First-principles data

compound & space group & system & functional & remark & result \\
\hline
CoNiV2Sb4 & P-3m1, #164 & (0001) biaxial strain, ε = +0.75% & r2SCAN & - & elastic strain energy 0.932 meV atom⁻¹; mean biaxial stress (tension positive) 1.097 GPa \\
CH7Ga3O & P-1, #2 & - & HSE06+D3(BJ) & - & calculated bandgap energy 3.68 eV \\
MoRu & Pm-3m, #221 & - & PBEsol & - & magnetic moment per atom 0.12 μB per atom \\
Mo3Si4C7 & R3m, #160 & at 5 gigapascals & r2SCAN & doubtful: the average over energy may be far from the value at the Fermi level itself, and can even change the other way & average DOS within approximately ±0.4 eV of the Fermi level 0.338 states/eV per atom \\
Sc5C & R-3m, #166 & - & MACE-MPA-0 (machine-learned potential) & - & mean atomic volume 21.2 A^3/atom \\
Ba2NiLi3Si2 & P3m1 & - & optB86b-vdW & doubtful: it includes the strain energy of another functional's geometry & formation energy per atom -0.28 eV/atom \\
MnO & R-3m & -3.6% biaxial strain in the (0001) plane & rigid-ion Morse (force field) & - & ω_max(Γ) of the simulation cell 640.3 1/cm \\
TaIrCo6 & P4/mmm & - & LDA & - & calculated bandgap energy 0.00 eV \\